First-principles data

(001) orthorhombic KAs surface (space group P212121, #19), film thickness 11.5 Å
functional: HISS
ionisation energy: 2.3 eV

(100) monoclinic Cs2HfCl4Br2 surface (space group C2/m, #12), film thickness 6.4 Å
functional: r2SCAN+SOC
remark: doubtful: it includes the strain energy of another functional's geometry
surface energy γ: 0.1 J/m²

(010) orthorhombic IrSbS surface (space group Pca21, #29), film thickness 12.0 Å
functional: HSE06
surface energy γ: 1.7 J/m²

tetragonal SrCaCu2F8 (space group I-4, #82), neutral Li interstitial defect (Li_i), supercell size: 24 atoms
functional: HSE06
theoretical HOMO-LUMO energy gap ΔE_HL: 0.114 eV
total spin magnetic moment of the cell: 3 μB
highest spin magnetic moment among all atomic sites: 0.818 μB

trigonal Ta7NbC4 (space group P3m1, #156)
functional: PBEsol
bulk modulus B_0: 267 GPa

(010) orthorhombic Na2PtS2 surface (space group Immm, #71), film thickness 9.9 Å
functional: GAM
ionisation energy: 4.6 eV

hexagonal Mo2STe3 (space group P-6m2, #187), neutral native S interstitial (S_i), 48-atom supercell, referenced to the pure elements
functional: LDA
remark: doubtful: it includes the strain energy of another functional's geometry
formation energy E_f: 1.2 eV

orthorhombic SiAs2, Ga atom occupying a Si lattice site (GaSi) (site 1 of 2), 1-in-16 replacement
functional: r2SCAN+D3(BJ)
theoretical largest gap near E_F: 0.868 eV
theoretical HOMO-LUMO energy gap ΔE_HL: 0.000 eV

(101) tetragonal Tl2MnCl2Br4 surface (space group I4/mmm, #139), film thickness 17.1 Å
functional: HISS
highest spin magnetic moment among all atomic sites: 3.549 μB

orthorhombic In8PAs6Sb (space group Fmm2, #42), neutral P antisite on the As site (PAs) (site 1 of 2), supercell size: 32 atoms
functional: r2SCAN
mean radial displacement of the defect's first coordination shell (positive outward): -0.061 angstrom
largest host-atom relaxation distance: 0.066 angstrom

monoclinic La2HFCl4 (space group C2/m, #12)
functional: SevenNet-0+D3(BJ) (machine-learned potential)
remark: doubtful: it relaxed to a cell whose proportions differ from the given one's by over 8%
G_H: 17.36 GPa
VRH-averaged elastic modulus E: 44.71 GPa
ω_max(Γ) of the simulation cell: 1239 cm^-1
mixing energy relative to LaHCl2 and LaFCl2 in the P63/mmc structure: 4.770 meV per atom
Hill-averaged Poisson ratio: 0.288

YZn3, (001) slab, approximately 10 Å thick, with Hg on the outermost Zn sites
functional: r2SCAN
near-Fermi-level density of states (DOS, window half-width ≈ 0.2 eV): 0.462 states/eV per atom